formula  space group  case  functional  remark  result
BaCo2O3  P2/m  -  GGA-PBEsol  doubtful: it relaxed to a cell whose proportions differ from the given one's by over 8%  calculated band gap 0.0 eV
D019 trititanium aluminide  -  substitutional Zn on the Ti site, 1/18 substitution  GGA-PBEsol  -  substitution energy 0.3 eV
In3S4  Cmmm  -  r²SCAN-L  doubtful: it includes the strain energy of another functional's geometry  formation energy -0.7 eV/atom
Co3FeGa2  P4/mmm  substitutional Mn on the Fe site, 1/4 substitution  GGA-PBEsol  -  substitution energy 0.0 eV